Calculated properties

* Sc$_{3}$PdO in I4/mcm, No. 140, (100) surface plane, 12.1 Å thick layer: DFT (r2SCAN) average DOS within approximately ±0.2 eV of the Fermi level 0.786 states/eV per atom
* SrInB$_{2}$O$_{6}$ in R-3, No. 148, tin substituting for indium ($\mathrm{Sn_{In}}$), 1/4 substitution: optPBE-vdW average DOS within approximately ±0.4 eV of the Fermi level 0.444 states/eV per atom
* ordered Cd$_{0.4}$Hg$_{0.6}$S$_{0.2}$Te$_{0.8}$ in Cm, No. 8, (010) surface plane, 4.5 Å thick layer: optPBE-vdW (remark: doubtful: it includes the strain energy of another functional's geometry) surface energy σ 0.22 J/m²
* ordered In$_{0.25}$Ga$_{0.75}$P$_{0.75}$As$_{0.25}$ in Pm, No. 6: evGW0@PBEsol calculated bandgap 1.74 eV
* SrPb$_{2}$Te$_{3}$ in P-3m1, No. 164, (11-20) surface plane, 4.6 Å thick layer: DFT (r2SCAN) surface energy σ 0.29 J/m²
* Na$_{2}$CuAs in Cmcm, No. 63: hybrid DFT (HSE06) calculated bandgap 1.34 eV
* Hg$_{2}$ZnTe$_{3}$ in Cc, No. 9, (010) surface plane, 20.3 Å thick layer: N12 (remark: doubtful: it includes the strain energy of another functional's geometry) surface energy σ 0.14 J/m²
* HgZn$_{2}$S$_{2}$Se in P3m1, No. 156, (11-20) surface plane, 9.9 Å thick layer: hybrid DFT (HSE06) electron affinity 4.06 eV
* Y$_{2}$SSe$_{2}$ in Immm, No. 71, neutral sulfur antisite on the selenium site ($\mathrm{S_{Se}}$), 35-site supercell: DFT (PBEsol) calculated largest spacing between adjacent energy levels near the Fermi level 0.939 eV, calculated gap between the highest occupied and lowest unoccupied levels 0.939 eV
* TiPdP, (001) film, around 11 Å in thickness, indices relative to the ordered structure's axes, outermost Ti exchanged for Hf: DFT (PBEsol) average DOS within approximately ±0.2 eV of the Fermi level 0.701 states/eV per atom
* Ag4Sn in I4/m: vdW-DF3-opt2 average DOS within approximately ±0.2 eV of the Fermi level 0.277 states/eV per atom
* CaAuP in P6$_{3}$/mmc, No. 194, (11-20) surface plane, 4.2 Å thick layer: DFT (r2SCAN) electron affinity 3.21 eV
* AlB2-type MoB$_{2}$, chlorine substituting for boron ($\mathrm{Cl_{B}}$), 1/16 substitution: DFT (r2SCAN) average DOS within approximately ±0.4 eV of the Fermi level 0.386 states/eV per atom
* AgMnSe$_{2}$ in P-3m1, No. 164: optB88-vdW average DOS within approximately ±0.2 eV of the Fermi level 0.372 states/eV per atom, ⟨v$_{F}$⟩ 3.688 10⁵ m/s, DOS spin polarization near E$_{F}$ 98.16 %, maximum local spin moment 4.024 μ_B
* BaSr$_{4}$Ca$_{8}$ in C2/m, No. 12, (110) surface plane, 15.5 Å thick layer: hybrid DFT (HSE06) (remark: doubtful: it includes the strain energy of another functional's geometry) surface energy σ 0.47 J/m²
* LaBiAl$_{2}$O$_{6}$ in R3, No. 146, neutral oxygen vacancy defect ($\mathrm{v_{O}}$) (site 2 of 2), 40-site supercell: DFT (r2SCAN) calculated largest spacing between adjacent energy levels near the Fermi level 1.812 eV, calculated gap between the highest occupied and lowest unoccupied levels 1.812 eV
* MgLaSc2Pd4 in R-3m, (11-20) surface, 11.4 Å thick layer: DFT (r2SCAN) average DOS within approximately ±0.2 eV of the Fermi level 0.682 states/eV per atom
* RbNaCuAs in Ama2, No. 40: DFT (PBEsol) bulk elastic modulus 24 GPa
* Au$_{5}$Cu$_{6}$Zn in Immm, No. 71, (001) surface plane, 5.9 Å thick layer: DFT (PBEsol) (remark: doubtful) vacuum work function 5.06 eV
* InGa$_{2}$Al$_{3}$SbP$_{5}$ in R3, No. 146: DFT (PBEsol) average volume per atom 22.4 Å3/atom
* delafossite SmCuO$_{2}$: N12 calculated bandgap 0.00 eV
* orthorhombic BeSiN$_{2}$, tin substituting for silicon ($\mathrm{Sn_{Si}}$), 1/8 substitution: DFT (r2SCAN) calculated largest spacing between adjacent energy levels near the Fermi level 5.270 eV, calculated gap between the highest occupied and lowest unoccupied levels 5.270 eV
* MgGeP2 in I-42d, Hf substituting for Mg, 1 in 8: HLE16 (remark: doubtful) calculated largest spacing between adjacent energy levels near the Fermi level 0.905 eV [measured: undoped MgGeP2 (sphalerite, F-43m): band gap 2.0 eV]
* Fe2CoPt3 in P4/mmm, Ni substituting for Fe (site 2 of 2), 25% Ni: r²SCAN+rVV10 average DOS within approximately ±0.4 eV of the Fermi level 0.777 states/eV per atom, DOS spin polarization near E$_{F}$ -60.14 %, total magnetic moment per cell 16.7 μ_B, maximum local spin moment 3.250 μ_B